Calculated properties

According to PBEsol+DMFT, Ca2Co2BSi [C2/m] has a largest lasting moment of a d shell in the paramagnet of 0.132 μB, a largest instantaneous moment of a d shell of 1.350 μB and a mass enhancement of the quasiparticles of 1.220.

According to PBEsol+DMFT, VRh [Cmmm, #65] ((100) biaxial strain, ε = +1.5%) has a largest lasting moment of a d shell in the paramagnet of 0.404 μB, a largest instantaneous moment of a d shell of 1.903 μB and a mass enhancement of the quasiparticles of 1.432.

At the PBEsol+DMFT level, Sr2PdAgN [P4/mmm, #123] shows a largest lasting moment of a d shell in the paramagnet of 0.009 μB, a largest instantaneous moment of a d shell of 0.641 μB and a mass enhancement of the quasiparticles of 1.010.

At the PBEsol+DMFT level, Sc2MoAl2Ga [C2/m, #12] ([010]–[100] shear strain: +5.4%) shows a largest lasting moment of a d shell in the paramagnet of 0.156 μB, a largest instantaneous moment of a d shell of 1.787 μB and a mass enhancement of the quasiparticles of 1.053.

According to PBEsol+DMFT, PtNi2Si [I4/mcm] has a largest lasting moment of a d shell in the paramagnet of 0.054 μB, a largest instantaneous moment of a d shell of 0.995 μB and a mass enhancement of the quasiparticles of 1.321.

At the PBEsol+DMFT level, TiN (titanium nitride) [P-6m2, #187] shows a largest lasting moment of a d shell in the paramagnet of 0.232 μB, a largest instantaneous moment of a d shell of 1.432 μB and a mass enhancement of the quasiparticles of 1.300.

According to PBEsol+DMFT, TiTaGaC [P-3m1] has a largest lasting moment of a d shell in the paramagnet of 0.000 μB, a largest instantaneous moment of a d shell of 1.554 μB and a mass enhancement of the quasiparticles of 1.044.

According to PBEsol+DMFT, Zr4RuCu [Cmmm, #65] ((100) biaxial strain, ε = -0.5%) has a largest lasting moment of a d shell in the paramagnet of 0.065 μB, a largest instantaneous moment of a d shell of 1.476 μB and a mass enhancement of the quasiparticles of 1.027.

At the PBEsol+DMFT level, MgNi2Ga [P4/mmm, #123] shows a largest lasting moment of a d shell in the paramagnet of 0.064 μB, a largest instantaneous moment of a d shell of 0.920 μB and a mass enhancement of the quasiparticles of 1.247.

According to PBEsol+DMFT, ZrTi5Ga2N2 [Amm2] has a largest lasting moment of a d shell in the paramagnet of 0.136 μB, a largest instantaneous moment of a d shell of 1.582 μB and a mass enhancement of the quasiparticles of 1.179.

According to PBEsol+DMFT, BaRu2Sn [R-3m] has a largest lasting moment of a d shell in the paramagnet of 0.367 μB, a largest instantaneous moment of a d shell of 1.519 μB and a mass enhancement of the quasiparticles of 1.512.

At the PBEsol+DMFT level, NbAgCu4 [F-43m] shows a largest lasting moment of a d shell in the paramagnet of 0.217 μB, a largest instantaneous moment of a d shell of 1.843 μB and a mass enhancement of the quasiparticles of 1.117.

According to PBEsol+DMFT, Y2FeZnC [P4/mmm] has a largest lasting moment of a d shell in the paramagnet of 0.330 μB, a largest instantaneous moment of a d shell of 1.809 μB and a mass enhancement of the quasiparticles of 1.318.

At the PBEsol+DMFT level, HfFeNiSi2 [I-4m2, #119] (under uniaxial strain of -2.4% in the [001] direction) shows a largest lasting moment of a d shell in the paramagnet of 0.466 μB, a largest instantaneous moment of a d shell of 1.674 μB and a mass enhancement of the quasiparticles of 1.455.

At the PBEsol+DMFT level, Tl2MnSnSe4 [I-42m, #121] (at the lattice parameters of Tl2MnSnTe4) shows a largest lasting moment of a d shell in the paramagnet of 4.825 μB and a largest instantaneous moment of a d shell of 4.843 μB.

At the PBEsol+DMFT level, MgYCo4 [F-43m] shows a largest lasting moment of a d shell in the paramagnet of 0.597 μB, a largest instantaneous moment of a d shell of 1.528 μB and a mass enhancement of the quasiparticles of 2.058.